Simulation summary

## an O vacancy near the interface of amorphous Al2O3 on ZnO(11-20), 3.9 Å into the ZnO from interface 2, at a site bonded to 4 Zn
TASK results
remark: one site in one model; the same calculation in HSE06 missed its lab check
transition level above valence band of ZnO (+2/0): 0.55 eV